Calculations on an O atom (bonded to 1 In and 3 Zn; 2.70 Å from the defect) at interstitial H (charge -1; as H on metal; nearest metals Ga at 1.7 Å, Zn at 1.8 Å, Ga at 2.9 Å, Zn at 2.9 Å and Ga at 3.2 Å) in InGaZnO<sub>4</sub> in the amorphous phase with r²SCAN (remark: such values missed their lab check; a learned potential made the glass; usually not the lowest form at this charge) yield a C_Q(¹⁷O) of 2.05 MHz and an EFG asymmetry parameter η of 0.25.
With r2SCAN with semicore states, we obtain for an O atom (bonded to 4 In at 2.18 to 2.32 Å) in amorphous InGaZnO_x (In/Ga/Zn molar ratio 3/1/2) (defect-free, quenched sample 2) (remark: such values missed their lab check; a learned potential made the glass) a C_Q(¹⁷O) of -2.33 MHz.